Computed values

intermetallic NiCu$_2$ [Fm$\bar{3}$m]; DFT (LDA); lattice constant a 5.318 Å
PtTe2, V substituting for Pt in a sheet, 1 in 12; DFT-PBE; lattice constant a 3.986 Å; thickness between the outermost atoms 2.949 Å; ⟨d$_{NN}$⟩ (dopant site, 6-fold coordination) 2.754 Å; ΔA$_{atom}$/A$_{atom}$ -1.398 %